Calculated properties

| Crystal | Symmetry | Case | Theory | Formation enthalpy [eV per atom] |
|---|---|---|---|---|
| AsHf2Te2Tl | #164 | - | BEEF-vdW | -0.70 |
| cubic perovskite CaCsF3 | #221 | no spin | r²SCAN+rVV10 | -3.79 |
| PtSiTi | #62 | - | r²SCAN | -1.07 |
| K3O8ScV2 | #164 | - | r²SCAN | -2.79 |
| Pr5Pt3 | P63/mcm | - | r²SCAN | -0.93 |
| K2Lu3NaO6 | #12 | - | r²SCAN | -3.00 |
| InS2Sc | #194 | - | r²SCAN | -1.51 |
| BaRh | Pnma | - | r²SCAN | -0.22 |
| In2Ti2O7 | Fd-3m | - | r²SCAN | -2.54 |
| AlHgO9P3 | #188 | - | r²SCAN | -2.28 |
| AsBaNi | #64 | - | PBEsol | -0.81 |
| Os2W | #12 | - | r²SCAN | 0.01 |
| Ca3OSi | #221 | - | PBE | -1.47 |
| PbThF8 | Pc | - | r²SCAN+rVV10 | -3.27 |
| HfSbZr | #139 | - | r²SCAN | -0.59 |
| Cu8Ir | #162 | - | r²SCAN | 0.04 |